Computed values

We ran r2SCAN+rVV10 on the reaction Si-N + H2S → Si-SH + H-N of one molecule with one Si-N bond in a-Si₂N₂O (in the product, for one typical 1.75 Å Si–N bond, with the attacked Si bonded to 1 O and 3 N and the leaving N to 3 Si at 87° and 134° to the bond) (remark: a learned potential made the glass; the attacked bond doesn't fully break) and found that its Bader charge on the attacked Si atom is 3.06 e, its AIM charge on the departing nitrogen atom is -1.97 e, its partial charge (Bader) on the molecule's S is -0.61 e and its atoms-in-molecules (AIM) net charge of the transferred hydrogen is 0.46 e.
When Cr at an interstitial site in wurtzite AlN (P6₃mc) (orientation-averaged, defect charge +3, spin moment 3 μB, neglecting scattering by free electrons and holes) is calculated with r2SCAN + T-matrix and Boltzmann transport (remark: this method missed its lab check on dopants that give free carriers; the defect's scattering is probably a little low; leaves out scattering by the defect's spin or reorientation), the phonon thermal conductivity at 300 K and a defect density of 1 × 10¹⁷ cm⁻³ is 344 W/(m K), the lattice component of the thermal conductivity at 300 K with 1 × 10¹⁸ defects per cm³ is 336 W/(m K), the phonon contribution to the thermal conductivity at 300 K with 1 × 10¹⁹ defects per cm³ is 282 W/(m K), the phononic thermal conductivity at 300 K with 1 × 10²⁰ defects per cubic centimeter is 142 W/(m K) and the κL at 300 K with 1 × 10²¹ defects/cm³ is 48.9 W/(m K).
When an O monomer on Zn(0001) is calculated with r2SCAN+rVV10 (remark: not checked against measurements), the adsorption energy relative to the free atom (negative = bound) is -5.064 eV.
We ran HSE06 ΔSCF on r2SCAN+rVV10 geometries on a surface Ga atom (bonded to 3 As, and to O of the adsorbate; 0.5 Å below the adsorbate-free surface's top heavy atom) beside intact adsorbed hexafluoroacetylacetone (enol) on bare In0.5Ga0.5As(110) (coverage 0.69 per nm²) (remark: its lab check passed, but had no case like this; the alloy is an ordered stand-in; its calibration, in a metal, may not carry over) and found that its Ga 2p3/2 core ionization energy (relative to the vacuum level of the surface with no adsorbate, calibrated using one experimental peak) is 1121.61 eV.
We ran LAK on r2SCAN geometries on an O atom (bonded to 2 In and 2 Zn; 3.68 Å from the defect) at an O vacancy with one H 3.6 Å away (charge -1; as H on metal; the missing O was bonded to 2 In, 1 Ga and 1 Zn; the metals nearest to the vacant site are Zn at 1.8 Å, In at 1.8 Å, Zn at 2.5 Å, In at 2.7 Å and In at 3.5 Å) in a-In–Ga–Zn–O with cation ratio In:Ga:Zn = 4:1:1 (remark: such values missed their lab check; a learned potential made the glass; it may ionize in a larger cell; metals trap two of the electrons, and in HSE06 such forms are almost never as stable as charge +1) and found that its nuclear quadrupole coupling constant C_Q of ¹⁷O is 1.81 MHz.
When rutile GeO₂ (P42/mnm) containing 2.2×10²¹ cm⁻³ substitutional F on O sites (3.12% site fraction) (periodically repeated neutral dopants, lattice constants fixed at the undoped r2SCAN values, no SOC) is calculated with LAK on r2SCAN geometries (remark: not checked against measurements), the εF − εc for the undoped host with a jellium background at matched electron concentration is 1.550 eV.
When Al(acac)(CH₃) on the Ru(101̄1) surface (acac: acetylacetonate) is calculated with r2SCAN+rVV10//rev-vdW-DF2 (remark: the same calculation in rev-vdW-DF2 missed its lab check), the formation energy w.r.t. Al(s) + CH₄(g) + H₂O(g) + H₂(g) is 1.46 eV.
When interstitial Ar in monoclinic As2Se3 (P21/c) (with the pure elements as reservoirs) is calculated with rev-vdW-DF2 with HSE06 band edges (remark: a lower state may be missing; not converged with the cell's size; not checked against measurements), the energy of defect formation with the Fermi level at the gap centre is 1.60 eV and the most stable charge state with the Fermi level at midgap is 0.00 e.